Computed values

Calculations on h-BN [P6_3/mmc] (+3.6% [1-100] uniaxial strain, lateral dimensions fixed) with rev-vdW-DF2 yield an energy relative to the unstrained cell of 29.80 meV/atom and a uniaxial stress, positive in tension of 29.12 GPa.
With PET-OMat-S (machine-learned potential), we obtain for Cr2CuSe4 [Fd-3m] a formation energy of -0.48 eV per atom.
With PET-OMAD-S (machine-learned potential), we obtain for AlCuRu2 [Pmn2_1] a volume of 13.0 Å³ per atom.
Calculations on Co4NbW [F-43m] with MACE-MPA-0 (machine-learned potential) yield a lowest optical phonon at the zone centre (negative if imaginary) of 55.58 cm⁻¹.
Calculations on Cd2MoO7Si [Cm] (uniaxial strain ε = -3% along [010]) with MACE-MPA-0 (machine-learned potential) yield a volume of 14.2 Å³ per atom.
Calculations on AlGaInP3 [P3m1] (P3m1 atomic arrangement with 50% mixed pairs) with PET-OMAD-S+D3(BJ) (machine-learned potential) yield a formation energy of -0.33 eV per atom.
Calculations on CuNaNbO6Ta [R3] with r2SCAN+rVV10 yield a mean electron effective mass of 0.96 electron masses.
Calculations on Al4TiW [F222] with EAM (force field) yield a volume of 17.1 Å³ per atom.
Calculations on GaS [R-3m] (under biaxial strain of -1.2% in the (0001) plane) with PBE+D3(BJ) yield a lowest optical phonon at the zone centre (negative if imaginary) of 70.32 cm⁻¹.
With PBE, we obtain for Cd3PbS4 [R3m] a volume of 28.3 Å³ per atom.
With rev-vdW-DF2, we obtain for Mn2SeTe [P-6m2] (under biaxial strain of -0.8% in the (0001) plane) (remark: doubtful) a density of states within about 0.2 eV of the Fermi level of 0.136 states/eV per atom.
Calculations on LaPtInSi2 [Pmm2] (+2% uniaxial strain along [100], other dimensions held) with PBE yield a density of states at the Fermi level of 0.376 states/eV per atom, an energy relative to the unstrained cell of 3.200 meV/atom and a uniaxial stress, positive in tension of 2.503 GPa.